Simulation summary

1. CuCoMgO3 in Pmn2_1: r²SCAN mean nearest-neighbour (NN) distance of cobalt for a coordination number of 4 2.032 Å
2. Ni3Co3Cr2S8 in F222: r²SCAN (remark: doubtful) mean nearest-neighbour (NN) distance of cobalt for a coordination number of 4 2.244 Å
3. Y2CoRh3B4C2 in C222: r²SCAN mean nearest-neighbour (NN) distance of cobalt for a coordination number of 4 2.094 Å